Simulation summary

compound  symmetry  case  method  α_L(300 K) from MD with a universal MLIP [ppm/K]
Mo3C2  R-3c, #167  temperature: 1600  PET-MAD, by classical dynamics at 300 K  8.1
Zr4SiN2  Cmcm  temperature: 1600  PET-MAD, by classical dynamics at 300 K  9.7
Ca4Mn2O7  Cmce, #64  temperature: 1600  PET-OMat, by classical dynamics at 300 K  16.6
Mg3Pt3Zn2  Immm, #71  temperature: 1600  PET-MAD, by classical dynamics at 300 K  18.9